An Al-on-N antisite defect in 2H-AlN (net spin moment: 2 μB for charge 0, 1 μB for charge -1) was studied in HISS (remark: such barriers missed their lab check, and real ones can be far lower), where its Marcus capture barrier (electron capture at charge 0) equals 0.60 eV.

Ta on the Ga site in monoclinic Ga2O3 (charge +1, spin 1/2, on the Ga site with 6 O at a mean 2.00 Å, about Cs symmetry, nucleus: Ga with 4 O at 1.83 to 1.85 Å, 3.34 Å from the atom with the most spin, mean of 2 alike) was studied in hybrid DFT (HSE06) (remark: sensitive to the k-mesh), where its quadrupole coupling eQVzz/h of ⁶⁹Ga equals 16.5 MHz, its field-gradient asymmetry η equals 0.26, its net spin on the atom (in its Voronoi cell) equals 0.005 electrons, its net s spin on the atom (in its PAW sphere) equals 0.003 electrons, its net p spin on the atom (in its PAW sphere) equals 0.002 electrons and its net d spin on the atom (in its PAW sphere) equals 0.001 electrons.

the elementary step Si3H8* → SiH3SiHSiH3* + H* on the Si termination of NbSi2(10-12) at 5.2 nm⁻² I precoverage (slab cell with a surface area of 1.53 nm²) was studied in r2SCAN+rVV10//rev-vdW-DF2 (remark: the same calculation in rev-vdW-DF2 missed its lab check on clean surfaces' barriers; the surface itself rearranges; the layer rearranges into a higher form than its reference, and a lower one may exist), where its reverse activation barrier from the separately adsorbed products equals 0.88 eV.

the reaction 5 Ti(CH3)2Cp2(g) + 6 Si2Cl6(g) + 20 H2(g) → Ti5Si3(s) + 9 SiCl4(g) + 30 C2H4(g) was studied in r2SCAN+rVV10//rev-vdW-DF2 (remark: this method missed its lab check, putting depositions too far uphill), where its electronic reaction energy equals 7.19 eV, its reaction free energy with each gas at 1 bar (200 °C) equals 0.47 eV, its reaction free energy with each gas at 1 bar (300 °C) equals -1.36 eV and its reaction free energy with each gas at 1 bar (400 °C) equals -3.07 eV.

O-deficient orthorhombic Pca2_1 HfO2 with uncompensated vacancies on 3.12% of the O sites (lattice-matched to the (001) plane of the polar phase at -2% biaxial strain, in its own lowest-energy orientation, Hf32O62 supercell) was studied in DFT (LDA) (remark: not checked against measurements), where its shortest edge of the pseudocubic cell equals 4.874 Å, its middle edge of the pseudocubic cell equals 5.079 Å and its longest edge of the pseudocubic cell equals 5.192 Å.

Within HSE06 on r2SCAN geometries, an H on metal at an O vacancy holding one H (charge -1; with two electrons trapped on metals) in amorphous InGaZnO_x (In/Ga/Zn molar ratio 1/3/2) (remark: such values missed their lab check, which had only other elements; a learned potential made the glass; some sites may ionize in a larger cell; some sites aren't minima in HSE06; some sites include a lasting rearrangement of the glass; most sites are probably less stable than at charge +1) is found to have a size of the quadrupole coupling C_Q of ²H (mean over 26 sites) of 0.068 MHz, a size of the quadrupole coupling C_Q of ²H (lowest of 26 sites) of 0.038 MHz, a size of the quadrupole coupling C_Q of ²H (highest of 26 sites) of 0.091 MHz, a scatter (1σ) of the size of the quadrupole coupling C_Q of ²H (over 26 sites) of 0.015 MHz, a size of the quadrupole coupling C_Q of ²H (mean over the 6 sites where it's bonded to 1 Ga) of 0.077 MHz and a size of the quadrupole coupling C_Q of ²H (mean over the 9 sites where it's bonded to 1 Ga and 1 Zn) of 0.070 MHz.

An O atom (bonded to 2 In and 1 Zn; 3.90 Å from the defect) at an O vacancy with one H 2.6 Å away (charge -1; as H on metal; the missing O was bonded to 2 In and 1 Zn; the metals nearest to the vacant site are Zn at 1.7 Å, In at 1.7 Å, In at 1.9 Å, In at 3.2 Å and Zn at 3.7 Å) in non-crystalline In-Zn oxide of metal composition In:Zn = 1:2 was studied in HSE06 on r2SCAN geometries (remark: such values missed their lab check; a learned potential made the glass; metals trap two of the electrons, and in HSE06 such forms are almost never as stable as charge +1), where its quadrupole coupling C_Q of ¹⁷O equals 3.19 MHz.

Within HSE06 on r2SCAN geometries, an O atom (bonded to 1 In, 2 Ga and 1 Zn; 3.79 Å from the defect) at an O vacancy with one H 3.4 Å away (charge -1; as H on metal; the missing O was bonded to 2 Ga and 2 Zn; the metals nearest to the vacant site are Zn at 1.3 Å, Zn at 1.6 Å, Ga at 2.3 Å, In at 2.8 Å and Ga at 3.2 Å) in amorphous InGaZnO4 quenched at 3 K/ps (remark: such values missed their lab check; a learned potential made the glass; it may ionize in a larger cell; metals trap two of the electrons, and in HSE06 such forms are almost never as stable as charge +1; the sign means little, as η is near 1) is found to have a quadrupole coupling C_Q of ¹⁷O of -3.20 MHz.

a single Ag adatom on bare WC(0001), ending in W was studied in rev-vdW-DF2 (remark: the same calculation in r2SCAN+rVV10 missed its lab check on barriers), where its hopping diffusion barrier in the easiest direction equals 0.145 eV.

a Ga vacancy with added H near the interface of SiO2 on the polar faces of GaN (3.3 Å into the GaN from interface 1, the Ga face, (0001), of GaN against SiO2) was studied in hybrid DFT (HSE06) (remark: one site in one model; a broken-symmetry spin state; this method missed its lab check), where its isotropic N-14 hyperfine coupling of the atom with the most spin (charge state +1) equals 30.6 MHz.

The complex formed by Na on the Mg site and Ti on the Mg site in periclase (MgO) (charge 0, spin 1/2, about Cs symmetry, nucleus: Na with 6 O at 2.19 to 2.24 Å, part of the defect, 2.97 Å from the atom with the most spin) was studied in hybrid DFT (HSE06) (remark: the isotropic part lacks core polarization), where its principal ²³Na hyperfine value (smallest in size) equals -0.96 MHz, its principal ²³Na hyperfine value (middle in size) equals -1.03 MHz and its principal ²³Na hyperfine value (largest in size) equals 1.44 MHz.

Within PBEsol ΔSCF on r2SCAN+rVV10 geometries, a C atom (bonded to 3 H and C) of intact adsorbed EtSH on clean a-Al2O3 slab (areal coverage of 0.90 per square nanometer) (remark: its lab check passed, but had no case like this; one small patch, and a learned potential made the glass; at best metastable, as a reacted form is lower) is found to have a core-level C 1s binding energy (from the vacuum level of the adsorbate-free surface, calibrated to one measured line) of 290.90 eV.

Within PBEsol ΔSCF on r2SCAN+rVV10 geometries, a surface Ga atom (bonded to 3 N, and to C of the adsorbate; 0.1 Å above the adsorbate-free surface's top heavy atom) beside intact adsorbed AlEt3 on bare GaN(10-10) (coverage 1.01 per nm²) (remark: its lab check passed, but had no case like this; at best metastable, as a reacted form is lower) is found to have a core-level Ga 2p3/2 binding-energy shift (relative to the substrate's own line) of 0.14 eV.

Within ωB97M-V/SMD//B3LYP-D4 with no outer waters and a literature proton hydration energy, the aqueous half-reaction [Ru(NH3)3(H2O)4]⁴⁺ + e⁻ ⇌ [Ru(NH3)3(H2O)3]³⁺ + H2O (remark: this method missed its lab check; the method's mean absolute error on like measurements is 0.49 V) is found to have a standard reduction potential vs SHE of 3.20 V.

Within DD-PBE0 on HSE06 geometries, the complex formed by F on the O site and Y on the Hf site in hafnon (HfSiO4) (charge -1, spin 1/2, about Cs symmetry, nucleus: Hf with 7 O at 2.10 to 2.23 Å and 1 F at 2.34 Å, 3.3 Å from the atom with the most spin) (remark: this charge is never the stable one; the isotropic part lacks core polarization) is found to have an isotropic ¹⁷⁷Hf hyperfine coupling a of 14.3 MHz and an axial ¹⁷⁷Hf hyperfine coupling b (A∥ = a + 2b) of 1.20 MHz.

Within hybrid DFT (HSE06), tetragonal (P42/nmc) HfO2 with La on 6.25% of the cation sites and W on 3.12% of the cation sites (stress-free, one quasi-random Hf29La2WO64 cell) (remark: not checked against measurements; the tetragonal cell is distorted, and is tetragonal only on average) is found to have a shortest edge of the pseudocubic cell of 5.101 Å, a middle edge of the pseudocubic cell of 5.114 Å and a longest edge of the pseudocubic cell of 5.238 Å.

lone rhenium adatom on suspended monolayer 1H-WS2 with one oxygen dopant replacing an S atom of the upper face was studied in RPBE on r2SCAN+rVV10 geometries (remark: the same calculation in r2SCAN+rVV10 missed its lab check; a lower state that displaces an atom of the sheet isn't counted), where its binding energy (at its deepest site, against the free atom, positive if bound) equals 1.53 eV and its energy relative to an adatom on the pristine sheet (at its deepest site) equals -1.09 eV.

Within DFT-PBEsol, Ta replacing Si at the coincidence-lattice interface between Si-terminated CoSi2(111) and β-Si3N4(0001) (solute coverage 1 atom per 0.49 nm², 4:1 coincidence cell, 0° rotation, Si3N4 strained -1.2% and -1.2%) (remark: the same calculation in r2SCAN missed its lab check; an idealized interface, with no sites tried inside the Si3N4; depends on the coverage, as the cell is narrow; the fracture surfaces are metastable; holds only for this coverage, as the guest rebuilds the face; includes a transfer of charge that parted faces wouldn't have) is found to have a Rice-Wang change in the work of separation per solute atom (negative if embrittling) (solute on the Si3N4 fracture surface) of 0.85 eV.

Within r2SCAN+rVV10, the etch step (*Ge)2(*SiH)Ge• + C2F6(g) → (*Ge)2(*SiH)GeF + CF3(CF2)(g) (the dangling bond taking F from C2F6) on H-terminated Si0.5Ge0.5(100)-(2×1) with one H per dimer atom (A_cell = 1.22 nm²) (remark: this method missed its lab check on barriers; one random arrangement of the alloy; semilocal DFT tends to lower or remove radicals' barriers) is found to have an activation barrier (from the adsorbed state) of 1.30 eV, a transition-state energy (relative to the separated reactants) of 1.06 eV, a reverse barrier (from the adsorbed products) of 0.87 eV and an overall barrier (largest rise from any state to a later one, desorption included) of 1.30 eV.

single layer Pb2SeTe of SnS type (upper: Pb and Se, lower: Pb and Te) (polar input structure, geometry optimized) was studied in HSE06 on r2SCAN+rVV10 geometries (remark: not checked against measurements), where its valence band maximum relative to the vacuum above (at 0.89 of the way from Γ to X) equals -4.566 eV and its conduction band minimum relative to the vacuum above (at 0.89 of the way from Γ to X) equals -3.042 eV.

Within ωB97M-V//r2SCAN+rVV10, the reaction Zr* + PMe3(g) → Zr(PMe3)* at a top Zr atom (originally bonded to 6 F) on a-ZrF4 (1.39 nm² slab cell) (remark: not checked against measurements; one site of one small amorphous model) is found to have a reaction energy of the ligand's uptake of -1.42 eV.

Within DFT (r2SCAN), Sb_Ni substitutional defect in amorphous Ni60Nb40 (arithmetic mean over sites) (remark: not checked against measurements; a learned potential made the glass; only 2 sites gave a value) is found to have a substitution energy (against bulk Sb and bulk Ni) of 0.61 eV.

NiCp(NO) adsorbed on Si-terminated NiSi2(111) precovered with 15.6 Ni per nm² (1.15 nm² cell) was studied in optB88-vdW//rev-vdW-DF2 (remark: the same calculation in rev-vdW-DF2 missed its lab check on clean surfaces; it binds differently on the clean surface), where its change in adsorption energy from the clean surface (positive if weaker) equals -0.73 eV.

Within DFT (r2SCAN), the 60 Ga atoms in non-crystalline Ga-Zn oxide of metal composition Ga:Zn = 5:1 (sample 3, generated by quenching, no defect introduced) (remark: not checked against measurements; a learned potential made the glass) is found to have a mean initial-state Ga 1s binding-energy shift (of the 38 bonded to 4 O, relative to the mean of all) of 0.06 eV and a mean initial-state Ga 1s binding-energy shift (of the 20 bonded to 5 O, relative to the mean of all) of -0.11 eV.

Within r2SCAN+rVV10, a Zr atom (in C6H18N3Zr; bonded to 3 N, and to 3 O of the surface) of the adsorbed product of the step O-H* + Zr(NMe2)4 → O-Zr(NMe2)3* + HNMe2 on hydroxylated monoclinic ZrO2 (001) facet with 7.5 μ-OH groups per nm² (areal coverage of 0.93 per square nanometer) (remark: the product may have lower forms) is found to have a shortest bond length Zr-N of 2.08 Å, a longest bond length Zr-N of 2.20 Å, a shortest bond length Zr-O (to the surface) of 2.16 Å, a longest bond length Zr-O (to the surface) of 2.28 Å and a height above the adsorbate-free surface's top heavy atom of 1.2 Å.

Within hybrid DFT (HSE06), Pt on Si's site next to interstitial Na in diamond cubic Si (Fd-3m) (in its lowest form at each charge) (remark: the spin is unsure) is found to have a relaxation volume (charge 0) of 12.7 Å³, a slope of the formation energy with tensile biaxial strain in the (001) plane (charge 0, minimum over orientations) of -215 meV/%, a slope of the formation energy with tensile biaxial strain in the (001) plane (charge 0, maximum over orientations) of -39 meV/%, a slope of the formation energy with tensile strain under uniaxial stress along [110] (charge 0, minimum over orientations) of -134 meV/% and a slope of the formation energy with tensile strain under uniaxial stress along [110] (charge 0, maximum over orientations) of -18 meV/%.

BaO:Ca (rock salt, 4 Ca_Ba in 16 f.u.) (P1, one SQS, σij = 0) was studied in r2SCAN+rVV10 (remark: not checked against measurements), where its share of O in the valence band edge equals 0.87, its share of Ba in the valence band edge equals 0.13, its share of Ba in the conduction band edge equals 0.76, its share of Ca in the conduction band edge equals 0.16 and its share of O in the conduction band edge equals 0.08.

Within harmonic transition-state theory on RPBE//rev-vdW-DF2, the reaction Zr(C2H5)CpCl2* → Zr(C2H4)CpCl2* + H* on Al-terminated D023-ZrAl3(110) (remark: a bond is so stretched that an adsorbate may be little more than its pieces; the barrier may be too low, as DFT didn't follow the whole path; the barrier may be far too high, as the path may not begin at the reactant's lowest pose) is found to have a log10 of the forward rate constant in s⁻¹ (200 °C) of 3.9, a log10 of the forward rate constant in s⁻¹ (300 °C) of 5.5 and a log10 of the forward rate constant in s⁻¹ (400 °C) of 6.6.

Re diffusion in bulk Ir was studied in RPBE (remark: the same calculation in r2SCAN missed its lab check; not relaxed in its magnetic state), where its energy of the pair of substitutional Re and a vacancy on Ir sites above the most stable state of Re there equals 1.53 eV.

Within TASK on r2SCAN+rVV10 geometries, a shorted capacitor of wurtzite AlN (0001) between Pt(111) electrodes (8 cation planes thick, fcc Pt strained to fit the film, single domain, with 1/3 F added for each outermost cation at its top interface, at the top electrode) (remark: the same calculation in r2SCAN+rVV10 missed its lab check; an electrode reconstructed; an interface reacted; includes any change in the interface's bonding) is found to have a change in the electron barrier on polarization switching (pointing away from the electrode minus toward it) of 0.22 eV.

Within rev-vdW-DF2, HCHO on Ru(0001) precovered with C8H12 (1,5-cyclooctadiene) at 1.3 per nm² (1.59 nm² cell, cod: 1,5-cyclooctadiene) is found to have a shortest bond from adsorbate C to surface Ru of 2.13 Å, a shortest bond from adsorbate O to surface Ru of 2.16 Å, a longest C-H bond length within the adsorbate of 1.11 Å and a C-O bond length within the adsorbate of 1.42 Å.

the dissociation of adsorbed NH3 into adsorbed NH2 and H on PF3-precovered Mo(110) (3.6 PF3 per nm²) (slab cell with a surface area of 1.12 nm²) was studied in optB88-vdW//rev-vdW-DF2 (remark: the same calculation in rev-vdW-DF2 missed its lab check on clean surfaces' barriers; any barrier to entering the layer is left out), where its energy of the transition state relative to the gas-phase reactant equals -0.55 eV.